Simulation summary

Within HSE, the La-Pd-Cu compound La2PdCu in Fm-3m, #225 is found to have an atomic volume of 25.0 Å³/atom.